Simulation summary

Calculations on As substituting for Sb (next to 1 Al and 3 Ga) in GaAlSb2 in R3m (1 in 32) with PBE yield a theoretical HOMO-LUMO energy gap ΔEHL of 0.115 eV.

With LDA, we obtain for a two-dimensional structure of paralaurionite (HPbOCl) (1 layer) an IP of 6.24 eV.

With PBEsol, we obtain for the (010) surface of orthorhombic WMn intermetallic in Cmmm (10.7 Å film) a γ_surf of 3.17 J/m².

Calculations on the (100) surface of tetragonal lithium iron phosphide (LiFeP) in P4/nmm (7.3 Å film) with PBEsol (remark: doubtful) yield an electronic density of states near the Fermi level (within about 0.2 eV) of 0.825 states/eV per atom.

With PBEsol, we obtain for a neutral Sn vacancy (site 2 of 2) in SnSiC2 in P3m1 (32-atom cell, from the pure elements) an E_f of 5.85 eV.

With SevenNet-0+D3(BJ) (machine-learned potential), we obtain for the (11-20) surface of 2H-copper indium oxide (8.2 Å film) a γ_surf of 1.01 J/m².

Calculations on the (110) surface of cubic MgAg intermetallic in Pm-3m (11.4 Å film) with LDA (remark: doubtful) yield an electronic density of states near the Fermi level (within about 0.2 eV) of 0.306 states/eV per atom.

With r2SCAN, we obtain for cubic CsPbCl3 in Pm-3m an orientationally averaged effective hole mass (harmonic average) of 0.215 m₀.

Calculations on the (100) surface of tetragonal Si₃C₂Ge in I-4m2 (8.2 Å film) with PBE yield a WF of 4.58 eV.

Calculations on V_Sb[0] (next to 6 Se) in a sheet of Sb₂Se₂Te (under -1.5% of biaxial strain in its plane, 35-atom cell, from the pure elements) with PET-MAD-S 1.6 (machine-learned potential) yield an E_f of 0.97 eV.

With PBE, we obtain for the (111) surface of Cu3Au-type MnNi₃ (4.1 Å film) a spin polarization ratio near the Fermi energy of -59.37 % and a largest local spin magnetic moment μ_spin of 3.661 Bohr magnetons.

With HSE06@PBE, we obtain for the (001) surface of scheelite hafnium germanate (10.6 Å film) an IP of 8.88 eV.